zirconium silicate (ZrSiO4) (No. 141), ruthenium in an interstitial position by DD-RSH-CAM → d_min(Ru–O), q = -2 2.04 angstrom, d_min(Ru–O), q = -3 2.04 angstrom, d_min(Ru–O), q = -4 2.11 angstrom
rhombohedral LaAlO3 (R-3c), interstitial Ru by DD-RSH-CAM → d_min(Ru–O), q = +6 1.75 angstrom, d_min(Ru–O), q = +5 1.81 angstrom, d_min(Ru–O), q = +4 1.87 angstrom, d_min(Ru–O), q = +3 1.89 angstrom, d_min(Ru–O), q = +2 1.91 angstrom, d_min(Ru–O), q = +1 2.01 angstrom